At the HSE06 ΔSCF on r²SCAN+rVV10 geometries level, a surface Hf atom (bonded to 4 O, and to F of the adsorbate; 0.6 Å below the adsorbate-free surface's top heavy atom) beside reacted MoF6 (split into F4Mo (on Hf and O) and 2 × F (on Hf)) on bare, unpassivated (001) surface of the monoclinic polymorph of HfO2 (coverage 0.95 per nm²) (remark: its lab check passed, but had no case like this; the surface is metastable, as it has a lower form; its calibration, in a metal, may not carry over; other products may be lower; less sure for a transition metal in a compound) shows a core-level Hf 4f7/2 binding energy (from the vacuum level of the adsorbate-free surface, calibrated to one measured line) of 22.23 eV.
According to LAK on r²SCAN geometries, an O atom (bonded to 3 In; 2.98 Å from the defect) at interstitial H (charge -1; as a hydroxyl; nearest metals In at 2.5 Å, In at 2.5 Å, In at 2.5 Å, Ga at 2.9 Å and Ga at 3.1 Å) in amorphous In-Ga oxide (In:Ga = 1:2) (remark: such values missed their lab check; a learned potential made the glass; metals trap two of the electrons, and in HSE06 such forms are almost never as stable as charge +1; includes a lasting rearrangement of the glass) has a quadrupole coupling C_Q of ¹⁷O of 4.60 MHz.